pristine TiN (100) facet, surface Ti atom (bonded to 5 N, and to F of the adsorbate; level with the adsorbate-free surface's top heavy atom; one of 4 alike) beside intact adsorbed MoF6, surface coverage 0.86 nm⁻² by r2SCAN on r2SCAN+rVV10 geometries → ground-state Bader charge of Ti 1.88 e, final-state Bader charge of Ti, including the core-hole charge 1.52 e, range of initial-state Ti 2p3/2 core-level shifts among like atoms (max − min) 0.38 eV
anatase titania, (Va_Ti–H_i) defect complex, charge -3, atom: Ti with 6 O at 1.81 to 2.17 Å, 2.9 Å from the defect by r2SCAN meta-GGA → ground-state Bader charge of Ti 2.30 e, shift in the QTAIM atomic charge of Ti from its value in the defect-free crystal -0.03 e
clean C54-TiSi2(001), surface Ti atom (bonded to 6 Si, and to O of the adsorbate; level with the adsorbate-free surface's top heavy atom) beside reacted N2O (split into N2 (on Ti) and O (on Si and Ti)), surface coverage 0.64 nm⁻² by r2SCAN on r2SCAN+rVV10 geometries (remark: the thin slab distorts; the surface is metastable, as it has a lower form; other products may be lower) → ground-state Bader charge of Ti 1.42 e, final-state Bader charge of Ti, including the core-hole charge 1.01 e
a-InGaZnO4 with OH coverage of 6.9 nm⁻², Ti atom (in C6H18N3Ti; bonded to 3 N, and to 2 O of the surface) of the adsorbed product of the step O-H* + Ti(NMe2)4 → O-Ti(NMe2)3* + HNMe2, surface coverage 0.86 nm⁻² by r2SCAN on r2SCAN+rVV10 geometries (remark: one small patch, and a learned potential made the glass; the surface is metastable, as it has a lower form; the product may have lower forms) → ground-state Bader charge of Ti 2.13 e, final-state Bader charge of Ti, including the core-hole charge 1.87 e, adsorbate Bader electron gain in the core-hole state (overstates charge transfer) 0.43